{"compound": "ordered K₁.₇₅Li₀.₂₅O", "space_group": "P4̄3m", "method": "DFT-PBEsol", "hole effective mass (harmonic mean over directions) [m_e]": 3.865, "maximum phonon frequency at Γ (simulation cell) [1/cm]": 333.8}
{"compound": "ordered In₀.₅Ga₀.₅S₀.₅Se₀.₅", "space_group": "P3m1", "system": "two-dimensional crystal, 4-layer-thick film", "method": "DFT (LDA)", "hole effective mass (harmonic mean over directions) [m_e]": 2.667}
{"compound": "CuAgSb2S4", "space_group": "Pmn21", "method": "DFT (LDA)", "hole effective mass (harmonic mean over directions) [m_e]": 0.856}
{"compound": "ordered Ga₀.₈Al₀.₂As₀.₂Sb₀.₈", "space_group": "Cm", "method": "r²SCAN+D3(BJ)-ATM+SOC", "hole effective mass (harmonic mean over directions) [m_e]": 0.065}